DFT results

Formula  Case  Method  Remark  Result
substitutional Mn at the Co site of the coincident-site heterointerface between Si-terminated CoSi2(111) and a two-layer graphene stack  1 solute atom/1.10 nm², supercell matching 3:7 surface cells, rotation θ = 10.9°, ε(graphene) = 0.1%, 0.1%  RPBE+D4  not checked against measurements; an idealized interface, with no sites tried inside the graphene  energy change on moving the solute from a substitutional site in bulk CoSi2 to the most stable segregation site -0.34 eV
atom of molybdenum in place of silicon at the coincidence boundary between (0001)-oriented ruthenium and the Si-terminated (111) face of CoSi2  substitution at the most compressed Si site, one solute atom every 0.86 nm², surface cells coinciding 7:13, rotation angle 5.2°, Ru strained 2%/2%  r²SCAN  not checked against measurements; an idealized interface, with no sites tried inside the Ru  E_seg vs. substitutional solute in bulk CoSi2 (E_seg < 0: segregation favored) 1.27 eV
substitution of Si by Cu at the coincidence interface formed by the Si-terminated (111) surface of CoSi2 and the N-terminated (0001) surface of WC-type TaN  solute coverage 1 atom per 0.86 nm², 7:12 coincidence cell, 10.9° rotation, TaN strained -2.2% and -2.2%  r²SCAN  not checked against measurements; an idealized interface, with no sites tried inside the TaN; a lower structure may exist; the clean interface may be only metastable  energy change on moving the solute from a substitutional site in bulk CoSi2 to the most stable segregation site -1.02 eV
Ti substituting for Si at the coincidence interface of Si-terminated CoSi2(111) with Si-terminated 3C-SiC(111)  one solute atom per 1.10 nm², matched at 9:13 surface cells, rotated by 13.9°, SiC strained by 1.5% and 1.5%  r²SCAN  not checked against measurements; an idealized interface, with no sites tried inside the SiC  energy change on moving the solute from a substitutional site in bulk CoSi2 to the most stable segregation site -0.67 eV
Ti substituting for Si at the coincidence interface of Si-terminated CoSi2(111) with Ti(0001)  solute replaces Si, solute–interface distance 0.9 Å, concentration 1 atom per 0.86 nm², surface meshes matched 7:12, azimuthal rotation 10.9°, epitaxial strains in Ti of -2.2% and -2.2%  r²SCAN  not checked against measurements; an idealized interface, with no sites tried inside the Ti; the partner has distorted; the host has moments that may be an artifact; the interface was relaxed in a higher electronic state  E_seg vs. substitutional solute in bulk CoSi2 (E_seg < 0: segregation favored) 1.31 eV
Cl-on-Si substitutional defect at the Σ9 (221)/[1-10] symmetric tilt GB in CoSi2 (fluorite structure)  one impurity atom per 1.27 nm²  PBEsol  not checked against measurements  energy change on moving the solute from a substitutional site in bulk CoSi2 to the most stable segregation site -0.82 eV